Computed values

Within rev-vdW-DF2, W(CO)6 adsorbate on a clean TiN(100) substrate (coverage 0.86 per nm², intact) is found to have a length of the shortest adsorbate-to-surface C-Ti bond of 2.17 angstrom. An O atom (bonded to 3 In and 1 Ga at 1.86 to 2.55 Å) in amorphous indium gallium oxide with an atomic In:Ga ratio of 3:1 (defect-free, quenched sample 1) was studied in HSE06 on r2SCAN geometries (remark: such values missed their lab check; a learned potential made the glass), where its ¹⁷O quadrupolar coupling constant C_Q equals 3.60 MHz. Within rev-vdW-DF2, solid Ru(C18H24) (C18H24 has SMILES CC(C)C(c1ccc[cH-]1)C([c-]1cccc1)C(C)C) (molecular crystal, space group P21, 2 formula units per primitive cell) is found to have a ρ of 1.576 g cm⁻³ and a lattice parameter along the unique axis of 10.477 angstrom. Within B2GP-PLYP-D3(BJ)//ωB97X-D3(BJ), the gas-phase DI channel e⁻ + TaO(OH)3 → 2e⁻ + Ta(OH)3⁺ + O (remark: not checked against measurements) is found to have a 0 K thermochemical threshold energy of 14.42 eV. Within PBE0-D3(BJ)//ωB97X-D3(BJ), the gas-phase ion-pair formation e⁻ + LaMeCl2 → LaCl2⁺ + CH3⁻ + e⁻ (remark: not checked against measurements) is found to have a 0 K thermochemical threshold energy of 8.71 eV. gas-phase MoH(CO)2⁺ production via e⁻ + MoH(CO)3 → MoH(CO)2⁺ + CO + 2e⁻ was studied in r2SCAN-D4//ωB97X-D3(BJ) (remark: not checked against measurements; a ground state's spin is unsure), where its 0 K thermochemical threshold energy equals 9.38 eV. the isolated neutral Rb–Xe diatomic system (lowest electronic state found, head-on collision, by centre-of-mass energy) was studied in scalar-relativistic r2SCAN (remark: not checked against measurements), where its minimum approach distance at an energy of 1000 eV equals 0.701 angstrom and its minimum approach distance at an energy of 3000 eV equals 0.492 angstrom. the decomposition of surface-bound CH3Cl to surface-bound CH3 and chlorine adatom on Mo(321) was studied in r2SCAN+rVV10//rev-vdW-DF2 (remark: the same calculation in rev-vdW-DF2 missed its lab check), where its barrier height from the adsorbed reactant to the transition state equals 0.23 eV and its E_TS − E(gas-phase reactant) equals -0.79 eV. The etch step (*Si)2(*SiH)SiH + NH3(g) → (*Si)2SiH(NH2) + *SiH2 (NH3 breaking the Si-Si dimer bond) on dimer-reconstructed Si(100)-(2×1) surface with each dimer atom capped by one H (1.18 nm² cell) was studied in HSE06-D3(BJ)//r2SCAN+rVV10 (remark: r2SCAN+rVV10 missed its lab check on barriers), where its activation barrier relative to the adsorbed state equals 0.92 eV, its transition-state energy relative to the separated reactants equals 0.70 eV, its activation barrier in the reverse direction equals 1.01 eV and its effective barrier, defined as the largest rise from any state to a later state equals 0.92 eV. Within r2SCAN with half a core hole, an O atom (neighbours Zn at 1.96 Å (which has 4 O), Zn at 1.97 Å (4 O), Zn at 2.04 Å (4 O), In at 2.10 Å (6 O)) in amorphous indium zinc oxide with an atomic In:Zn ratio of 1:3 (defect-free, quenched sample 3, 1 eV broadening, energy scale calibrated to ZnO's measured peak) (remark: not checked against measurements; a learned potential made the glass) is found to have an O K-edge absorption cross section at the 1st of 2 peaks of 0.76 Mb and an absolute height of the 2nd of 2 peaks in the oxygen K-edge absorption spectrum of 1.10 Mb. Within rev-vdW-DF2 with spin-orbit coupling, a Janus H-MoSTe monolayer (S-Mo-Te, Te facing up) on a single MoSe2 layer in AbA BaB registry (sites lettered from the bottom, anions in capitals, strained to a common lattice) (remark: not checked against measurements) is found to have a valence-band maximum (VBM) at Γ vs. vacuum above the slab of -3.929 eV, a proportion of the valence-band-edge state localised in layer 1 from the bottom of 57 %, a proportion of the valence-band-edge state localised in layer 2 from the bottom of 43 %, a CB edge position (0.56 of the way from the zone centre to K) vs. top vacuum level of -3.528 eV, a wavefunction weight on layer 1 from the bottom at the conduction band edge E_c of 3 % and a wavefunction weight on layer 2 from the bottom at the conduction band edge E_c of 97 %. A Cl substitutional on N in BN (space group F-43m) was studied in G0W0@r2SCAN + r2SCAN relaxation energies (remark: the host's gap may be too narrow; not converged with the cell's size; not checked against measurements), where its (+/0) charge transition level above the VBM equals 5.53 eV. Within r²SCAN, a free-standing 1.13 nm thick (111) film of PtAl (space group P213) (16 atomic layers, unlike faces with the top one Pt-terminated and cut 0.87 Å above the next Al layer, 300 K, current along [10-1], by projection on atomic spheres) is found to have a fraction of the ballistic conductance carried by layer 13 from the top (Pt) of 5.5 %, a fraction of the ballistic conductance carried by layer 14 from the top (Al) of 2.8 %, a fraction of the ballistic conductance carried by layer 15 from the top (Pt) of 17.6 % and a fraction of the ballistic conductance carried by layer 16 from the top (Al) of 1.6 %. Within LC-ωPBE-D3(BJ)/SMD//B3LYP-D4 with no outer waters, the reaction [Co(H2O)6]²⁺ + NO2⁻ ⇌ [Co(NO2)(H2O)4]⁺ + 2 H2O in aqueous solution (ligand, in any protonation state: nitrite) (remark: the same calculation in ωB97M-V/SMD missed its lab check; the method's mean absolute error on like measurements is 8.8 log units) is found to have a log K for binding at 25 °C of 4.8. MoO2Br on Si-terminated Mo3Si(110) was studied in detailed balance with unit sticking on r2SCAN+rVV10//rev-vdW-DF2 (remark: the same calculation in rev-vdW-DF2 missed its lab check on binding energies), where its log₁₀ of the desorption rate coefficient in s⁻¹ at 200 °C equals -29.0, its log₁₀ of the desorption rate coefficient in s⁻¹ at 300 °C equals -20.7 and its log₁₀ of the desorption rate coefficient in s⁻¹ at 400 °C equals -14.8. Os(C5H5)2(s) (molecular crystal, space group Pnma, 4 formula units per primitive cell, hypothetical packing copied from the Ru analogue) was studied in rev-vdW-DF2 (remark: this method missed its lab check on differences between like compounds; melting and decomposition are ignored; this method overstates metal-organics' vapor pressures, on average over tenfold; this functional's sublimation energies depend on the pseudopotentials), where its log10 of the 25 °C saturation vapor pressure in Pa equals -0.9, its log10 of the 50 °C saturation vapor pressure in Pa equals 0.3, its log10 of the 100 °C saturation vapor pressure in Pa equals 2.2, its log10 of the 150 °C saturation vapor pressure in Pa equals 3.6 and its T_sub at a vapor pressure of 1 Torr equals 371 K. the B(OH)F-OSi(OH)3 + H3O⁺ acid hydrolysis reaction in water (B-O cleavage, borosilicate glass cluster model) (3 further explicit waters, etchant at 1 mol/L, associative path) was studied in ωB97M-V/SMD//B3LYP-D4 (remark: this method missed its lab check; probably too high, as the hydronium must stay beside the bond), where its free energy of activation ΔG_act (25 °C, max. rise from reactants or any prior minimum) equals 58.6 kJ mol⁻¹, its log10 of the pseudo-first-order Eyring rate constant per bond in s⁻¹ at 25 °C and 1 mol/L etchant equals 2.5 and its log10 of the dilute-limit bimolecular TST rate constant per bond in M⁻¹ s⁻¹ at 25 °C equals 2.5. A Cu substitutional on Hf in monoclinic HfO2 (charge -2, spin 1/2, about C1 symmetry, nucleus: O with 1 Cu at 2.11 Å and 3 Hf at 2.12 to 2.22 Å, 2.11 Å from the atom with the most spin) was studied in HSE, where its spin-up minus spin-down p occupation in the atom's PAW sphere equals 0.054 electrons. An O atom (bonded to 1 In, 1 Ga and 1 Zn; 2.99 Å from the defect) at an O vacancy (charge 0; the missing O was bonded to 2 In, 1 Ga and 1 Zn; nearest metals In at 1.4 Å, Ga at 1.6 Å, In at 2.5 Å, Zn at 2.6 Å and Ga at 3.7 Å) in amorphous In-Ga-Zn oxide (In:Ga:Zn = 1:3:2) was studied in HSE06 on r2SCAN geometries (remark: such values missed their lab check; a learned potential made the glass), where its ¹⁷O quadrupolar coupling constant C_Q equals 5.61 MHz. An O atom (bonded to 3 Hf at 1.96 to 2.11 Å; 5.3 Å into the amorphous HfO2 from the interface) in a stack of amorphous La2O3 on amorphous HfO2 was studied in r2SCAN ΔSCF on HSE06 geometries (remark: atoms' shifts narrowly missed their lab check; one small model of the interface; includes this model's interface dipole), where its oxygen 1s binding energy minus its average over the interior of the amorphous La2O3 layer equals 1.64 eV. Within r2SCAN + Boltzmann transport with a constant mean free path, NaPb3 (space group Pm-3m) (r2SCAN structure) (remark: this method missed its lab check) is found to have an apparent carrier concentration from the magnitude of the mean Hall coefficient at 295 K of 6.40 ×10²² cm⁻³ and a Hall mobility μ_H at 295 K per nanometer of mean free path of 0.964 cm²/(V s). the reaction BCl3(g) + SiH4(g) → BCl2SiH3(g) + HCl(g) was studied in transition-state theory with Eckart tunneling on ωB97M-V//ωB97X-D3(BJ) (remark: not checked against measurements), where its log10 of the high-pressure-limit rate constant (cm³ molecule⁻¹ s⁻¹) at 100 °C equals -39.0, its log10 of the high-pressure-limit rate constant (cm³ molecule⁻¹ s⁻¹) at 200 °C equals -33.4, its log10 of the high-pressure-limit rate constant (cm³ molecule⁻¹ s⁻¹) at 300 °C equals -29.6 and its log10 of the high-pressure-limit rate constant (cm³ molecule⁻¹ s⁻¹) at 400 °C equals -27.0. Within r2SCAN + SOC, YPd2Si2 (space group I4/mmm) (r2SCAN structure) is found to have a ρλ along the a axis at constant λ of 15.0 ×10⁻¹⁶ Ω m², a resistivity–mean free path product for transport along c, constant-λ approximation of 7.64 ×10⁻¹⁶ Ω m² and a constant-mean-free-path ρλ (harmonic mean over the three principal axes) of 11.3 ×10⁻¹⁶ Ω m². Interstitial Si in diamond-cubic Ge (space group Fd-3m) (charge +2, no free-carrier scattering, 1e20 defects/cm³) was studied in PBEsol (partly with r2SCAN force constants) + T-matrix and Boltzmann transport (remark: the same calculation in r2SCAN missed its lab check on dopants that give free carriers; from a small supercell, whose images affect the defect strongly; the host's gap nearly or wholly closes in this functional), where its loss of lattice thermal conductivity (LTC) at 300 K equals 27 % and its increase in thermal resistivity at 300 K equals 7.3 m K/kW. Within r²SCAN, cleavage along a (111) plane doped with Os at Al sites in Al (space group Fm-3m) (3.63 Os per nm² or 1 per 4 primitive cells of the plane, neutral cell, cut between atomic planes 2.30 Å apart, with Os in the crystal before cleaving) is found to have a Bader charge on Os of -4.21 e, a shortest Os-Al interatomic distance of 2.712 angstrom and an expansion perpendicular to the sheet of -0.21 angstrom. Within r²SCAN, LaNi5P3 (space group Cmcm) (r2SCAN structure, axes a < c < b) is found to have a Fermi velocity averaged over the Fermi surface of 2.51 ×10⁵ m/s. Within r2SCAN on r2SCAN+rVV10 geometries, paired Sc_Al and O_N substituents at the 180° DW on (10-10) in wz-AlN (the zigzag inversion boundary IDB*, charge +1, defect at (0.333, 0.667, 0) and (-0.333, 0.333, 0) of the non-polar parent's cell, one defect per 93 Å² of wall, wall moving held flat) (remark: not checked against measurements) is found to have a pristine-wall migration barrier for the same area of wall of 3.110 eV. Within scalar-relativistic LDA, the isolated neutral O–Nb diatomic system (lowest electronic state found, relative to the separate atoms) (remark: not checked against measurements) is found to have an energy relative to the separated atoms at R = 0.15 Å of 10758.1 eV, an energy relative to the separated atoms at R = 0.2 Å of 6323.1 eV, an energy relative to the separated atoms at R = 0.25 Å of 3991.3 eV, an energy relative to the separated atoms at R = 0.3 Å of 2613.6 eV, an energy relative to the separated atoms at R = 0.35 Å of 1773.6 eV and an energy relative to the separated atoms at R = 0.4 Å of 1246.2 eV. Within TASK on r2SCAN geometries, InGaZnO4 in the R3m structure with 11.1% Sb occupancy of the Zn positions (dopant density 1.4×10²¹ cm⁻³) (crystal with Ga and Zn in separate layers, periodic array of neutral dopants, at the undoped r2SCAN lattice, no spin-orbit coupling) (remark: not checked against measurements) is found to have an impurity scattering potential for electrons (rms matrix element times cell volume) at q = 0.73 Å⁻¹ and 1.51 eV from the conduction band edge of 150 eV Å³. the gas-phase dissociative electron attachment e⁻ + TiCl(OH)3 → Ti(OH)3 + Cl⁻ was studied in r2SCAN-D4//ωB97X-D3(BJ) (remark: not checked against measurements), where its 0 K thermochemical threshold energy equals 0.93 eV. Tricarbonyl(cycloheptatriene)molybdenum adsorbed on a full inhibitor layer of acetylacetone (enol) (bound by Hacac + OH* → C5H7O2* + H2O; 3.6 per nm²), less one molecule per cell, on amorphous Al2O3 surface bearing 7.2 OH groups per nm² (1.11 nm² cell) was studied in transition-state theory on rev-vdW-DF2//r2SCAN+rVV10 (remark: not checked against measurements; one patch of a glass that a learned potential made; the slab has a lower form; with estimated vibrations), where its log10(k_des/s⁻¹) for molecular desorption at 150 °C equals 11.9. the aqueous half-reaction [CrO3Cl]⁻ + 2 H2O + 3 H⁺ + 3 e⁻ ⇌ [CrCl(OH)3(H2O)2]⁻ was studied in ωB97M-V/SMD//B3LYP-D4 with no outer waters (remark: this method missed its lab check; the method's mean absolute error on like measurements is 0.49 V), where its standard electrode potential vs SHE equals 1.17 V.